DFT results

Compound; Symmetry; Case; Functional; Remark; Result; experiment
tetragonal BiCuOTe; P4/nmm; +0.75% uniaxial strain along [100]; r2SCAN; doubtful: the gap is so narrow that the bands may be crossed or inverted; computed band gap 0.04 eV; unstrained BiCuOTe (P4/nmm): band gap = 0.4 eV (approximate value)
Fe3RuAl8; Immm; -; PBEsol; doubtful: it relaxed to a cell whose proportions differ from the given one's by over 8%; cell volume per atom 12.8 Å3/atom; -
tetragonal AuNb4; I4/m; -; r2SCAN; -; cell volume per atom 17.9 Å3/atom; -
LiHfRhPb; F-43m; -; HSE06; -; cell volume per atom 16.8 Å3/atom; -